First-principles data

O-loss step CH3C(O)CHC(CH2)O* → CH3CCHC(CH2)O* + O* on the ScSi(010) slab (Sc/Si-terminated, bulk cell edges c < a < b) | rev-vdW-DF2 (remark: not checked against measurements; the program warned about an electronic state) | energy change of the surface reaction, each species adsorbed on its own: 0.06 eV
dissociation of adsorbed RuH2(PF3) into adsorbed RuH(PF3) and adsorbed H on the Ru/Si-terminated (110) surface of CsCl-type RuSi | r²SCAN+rVV10//rev-vdW-DF2 (remark: this method puts whole depositions too far uphill) | energy change of the surface reaction, each species adsorbed on its own: 0.23 eV
Zn(C2H5)2_ads + MoF5_ads → Zn(C2H5)2F_ads + MoF4_ads over Mo(110) | RPBE//rev-vdW-DF2 (remark: this method puts whole depositions too far uphill; a bond is so stretched that an adsorbate may be little more than its pieces) | energy change of the surface reaction, each species adsorbed on its own: -0.06 eV
formation of Mo(NH2)(CO)3* and CO* from Mo(NH2)(CO)4* on the Mo/N-terminated (001) facet of β-phase Mo2N | rev-vdW-DF2 (remark: this method puts whole depositions too far uphill) | energy change of the surface reaction, each species adsorbed on its own: -0.30 eV
*Al(CH3)2Cl + *ScCl3 → *Al(CH3)2Cl2 + *ScCl2 on the mixed Al/Sc-terminated Al3Sc(111) surface | rev-vdW-DF2 (remark: this method puts whole depositions too far uphill) | energy change of the surface reaction, each species adsorbed on its own: 1.02 eV
GaN(0001) surface with 3/4 ML OH and 1/4 ML H2O atop the surface Ga atoms, etch step *Ga + *OH + HI(g) → *Ga-I + H2O(g) (HI turning OH into H2O), 1.05 nm² supercell | RPBE//r²SCAN+rVV10 (remark: not checked against measurements; the polar slab has an unscreened field; the surface is metastable, as it has a lower form) | ΔE_rxn (separated reactants → separated products): -0.28 eV
a-SiO2 slab with 4.1 surface OH per nm², reaction [C2H2N3]* + MoO2Cl2 → Cl* + [C2H2N3]MoO2Cl at a full inhibitor layer of 1,2,4-triazole (bound by triazole + OH* → C2H2N3* + H2O; 3.4 per nm²), surface cell area 1.45 nm² | optB88-vdW//r²SCAN+rVV10 (remark: not checked against measurements; one patch of a glass that a learned potential made; the slab has a lower form) | reaction energy before product desorption, relative to the separated reactants: -0.36 eV | ΔE_rxn (separated reactants → separated products): 0.52 eV
*AlH(CH3)2Cl + *Rh(PF3)2 → *Rh(CH3)(PF3)2 + *AlH(CH3)Cl on the mixed Al/Rh-terminated RhAl(110) surface | rev-vdW-DF2 (remark: this method puts whole depositions too far uphill; a bond is so stretched that an adsorbate may be little more than its pieces) | energy change of the surface reaction, each species adsorbed on its own: 0.41 eV
W(110) (clean surface), reaction MoOF4 → MoF4* + O* at a full inhibitor layer of (dimethylamino)trimethylsilane (bound by SiMe3(NMe2) → SiC5H14N* + ½ H2; 2.0 per nm²), less one molecule per cell,, surface cell area 1.48 nm² | optB88-vdW//r²SCAN+rVV10 (remark: not checked against measurements) | reaction energy before product desorption, relative to the separated reactants: -4.83 eV
surface reaction cyclo[C(CH2)CHCHCHCH](ads) → cyclo[C(CH)CHCHCHCH](ads) + H(ads) on PtSi(011) (Si termination, b < a < c setting) | r²SCAN+rVV10//rev-vdW-DF2 (remark: not checked against measurements) | energy change of the surface reaction, each species adsorbed on its own: 0.55 eV
a-TiO2 slab with 4.1 surface OH per nm², reaction [C2H5O]* + Hf(NMe2)4 → NMe2* + [C2H5O]Hf(NMe2)3 (Hf(NMe2)4 = tetrakis(dimethylamido)hafnium) at a full inhibitor layer of ethanol (bound by EtOH + OH* → C2H5O* + H2O; 4.1 per nm²), less one molecule per cell,, surface cell area 1.46 nm² | optB88-vdW//r²SCAN+rVV10 (remark: not checked against measurements; in the adsorbed product the ligand only bridges to the surface; one patch of a glass that a learned potential made) | reaction energy before product desorption, relative to the separated reactants: -1.72 eV
surface reaction IrCl3(ads) + Zn(ads) → IrCl2(ads) + ZnCl(ads) on Ir(111) | rev-vdW-DF2 (remark: this method puts whole depositions too far uphill; a bond is so stretched that an adsorbate may be little more than its pieces) | energy change of the surface reaction, each species adsorbed on its own: -0.48 eV
loss of one H atom from adsorbed CH2OH to the Co(0001) surface, leaving HCHO* and H* | r²SCAN+rVV10//rev-vdW-DF2 (remark: not checked against measurements) | energy change of the surface reaction, each species adsorbed on its own: -0.54 eV
reaction Cu(vtms)* → Cu* + vtms* on Al-terminated θ-CuAl2(001), vtms: vinyltrimethylsilane, SiC5H12 | rev-vdW-DF2 (remark: this method puts whole depositions too far uphill; the surface itself rearranges) | energy change of the surface reaction, each species adsorbed on its own: -0.20 eV
loss of one H atom from adsorbed CH3CH2CH2CH3 to the Ru(10-11) surface, leaving CH3CH2CH2CH2* and H* | rev-vdW-DF2 (remark: not checked against measurements) | energy change of the surface reaction, each species adsorbed on its own: -0.49 eV
the reaction RhH(CO)4* + H* → Rh(CO)4* + H2* on Rh(111) | r²SCAN+rVV10//rev-vdW-DF2 (remark: this method puts whole depositions too far uphill; a bond is so stretched that an adsorbate may be little more than its pieces; a ligand is bound by another atom than usual; the slab's lower magnetic state isn't used) | energy change of the surface reaction, each species adsorbed on its own: -0.31 eV
the reaction Al(CH3CH(CH2)CH3)I* → AlI* + CH3CH(CH2)CH3* on Al-terminated γ-TiAl(110) | r²SCAN+rVV10//rev-vdW-DF2 (remark: this method puts whole depositions too far uphill; the slab's lower magnetic state isn't used) | energy change of the surface reaction, each species adsorbed on its own: 0.39 eV
methylated silica glass (SiCOH) with equal numbers of methyl groups and Si atoms (simulation cell Si22C22O33H66), reaction Si-CH3 + H2 → Si-H + CH4 of one molecule with one Si-CH3 bond, site selected as typical, Si–C distance 1.85 Å, first shell of 3 O and 1 C for the attacked Si, 3 H and 1 Si for the leaving C, Si–C–neighbor angles 110°, 111°, 112° | rev-vdW-DF2 on r²SCAN+rVV10 geometries (remark: the same calculation in r2SCAN+rVV10 missed its lab check on reaction energies; the glass is a bond-switching model) | reaction energy E_rxn (w.r.t. the isolated molecule and bare glass, by-product outgassed, negative if downhill): -0.04 eV
non-crystalline Si3N4 with 4.3 surface NH2 and 4.3 surface NH per square nanometer, reaction [C5H9O2]* + MoO2Cl2 → Cl* + [C5H9O2]MoO2Cl at a full inhibitor layer of pivalic acid (bound by tBuCOOH + NH2* → C5H9O2* + NH3; 3.4 per nm²), surface cell area 1.16 nm² | HSE06-D3(BJ)//r²SCAN+rVV10 (remark: not checked against measurements; its edge-sharing tetrahedra may be unusually reactive; one patch of a glass that a learned potential made; the by-product is still bonded; the slab has a lower form) | relative energy of the intermediate still holding the byproduct (separated reactants = 0): 0.98 eV
ligand-dissociation step Ni(cyclo[CCHCHCHCH])* ⟶ Ni* + cyclo[CCHCHCHCH]* at the Ni(111) surface | r²SCAN+rVV10//rev-vdW-DF2 (remark: this method puts whole depositions too far uphill) | energy change of the surface reaction, each species adsorbed on its own: 0.86 eV
chlorine-passivated Si0.5Ge0.5(100)-2×1 surface with a single Cl bonded to every dimer atom, etch step (*Si)GeCl3 → *SiCl + GeCl2(g) (GeCl2 leaving; once the site has reacted with 2 HCl), site: Ge, initial bonds (Å): Cl 2.15, Cl 2.16, Cl 2.16, Si 2.45, bonds broken: 2.16 and 2.45 Å, cell area: 1.22 nm² | HSE06-D3(BJ)//r²SCAN+rVV10 with a ωB97M-V cluster correction (remark: not checked against measurements; includes the strain of a crowded layer; may include the relief of strain in an etched pit; one random arrangement of the alloy) | reaction energy (to the adsorbed products, before desorption): -0.31 eV
hydroxylated monoclinic HfO2(001) with 7.6 bridging OH/nm², reaction O-H* + (O)2Hf(NEtMe)2* → (O)3Hf(NEtMe)* + HNEtMe (later ligand exchange; following O-H* + Hf(NEtMe)4 → O-Hf(NEtMe)3* + HNEtMe and then O-H* + O-Hf(NEtMe)3* → (O)2Hf(NEtMe)2* + HNEtMe; the grafted Hf is bonded to three O of the surface), 1.06 nm² supercell | RPBE//r²SCAN+rVV10 (remark: not checked against measurements) | reaction energy to infinitely separated products (best site among those sampled): -1.15 eV
chlorine abstraction from adsorbed Al(CH3CH(CH2)CH3)3Cl by the aluminum/iridium-terminated (110) face of IrAl to leave Al(CH3CH(CH2)CH3)3 and Cl on the surface | optB88-vdW//rev-vdW-DF2 (remark: this method puts whole depositions too far uphill; a bond is so stretched that an adsorbate may be little more than its pieces) | energy change of the surface reaction, each species adsorbed on its own: -0.13 eV
elementary step *Al(Me-amd)Cl2 → *Al(Me-amd)Cl + *Cl on CoAl(110) (Al/Co-terminated), Me-amd: N,N'-dimethylacetamidinate | rev-vdW-DF2 (remark: this method puts whole depositions too far uphill) | energy change of the surface reaction, each species adsorbed on its own: -0.18 eV
the reaction HiPr-amd* → iPr-amd* + H* on Co/Si-terminated CoSi(100), HiPr-amd: N,N'-diisopropylacetamidine, iPr-amd: N,N'-diisopropylacetamidinate | optB88-vdW//rev-vdW-DF2 (remark: not checked against measurements) | energy change of the surface reaction, each species adsorbed on its own: -0.37 eV
*CHOH → *HCO + *H on Al3Ti(110) (Al-terminated) | rev-vdW-DF2 (remark: not checked against measurements) | energy change of the surface reaction, each species adsorbed on its own: -0.62 eV
reaction NiCp(NO)* → Ni(Cp)* + NO* on Ni-terminated δ-Ni2Si(100) (axes b < a < c) | optB88-vdW//rev-vdW-DF2 (remark: this method puts whole depositions too far uphill) | energy change of the surface reaction, each species adsorbed on its own: 0.02 eV
the reaction SiHCl3* → SiCl3* + H* on Mo/Si-terminated tetragonal MoSi2(110) | r²SCAN+rVV10//rev-vdW-DF2 (remark: not checked against measurements) | energy change of the surface reaction, each species adsorbed on its own: 0.17 eV
clean TiN(100) surface, reaction AlHMe2 → C2H6Al* + H* (by C-H scission, with the H going to the surface's N; AlHMe2 = hydridodimethylaluminium), surface cell area 1.16 nm² | r²SCAN+rVV10 (remark: not checked against measurements) | reaction energy before product desorption, relative to the separated reactants: -1.17 eV
clean GaAs(001) beta2(2x4), reaction GaCl3(g) → GaCl2* + Cl* (dissociative adsorption; GaCl2 goes to the Ga atom and Cl to the As atom) at a threefold atom at the trench's edge and the dimer atom that it bears (bare Ga and bare As), 2.55 nm² supercell | rev-vdW-DF2//r²SCAN+rVV10 (remark: not checked against measurements; one fragment hasn't reached its own site; other bonds change too) | E_rxn (product vs. separated reactants): 0.02 eV
Pt(111) with 3.7 F per nm² on its terrace, etch step *PtF2 + *F → PtF3(g) (the Pt is an adatom, and takes F from the terrace), 1.07 nm² cell | r²SCAN+rVV10 (remark: not checked against measurements; its electronic state is in doubt; the open-shell product is less sure) | reaction energy to the separated products: 3.46 eV | E_des(product): 3.68 eV
the reaction NbH2(Cp)* → NbH(Cp)* + H* on Si-terminated NbSi2(10-12) | rev-vdW-DF2 (remark: this method puts whole depositions too far uphill; the surface itself rearranges) | energy change of the surface reaction, each species adsorbed on its own: -0.22 eV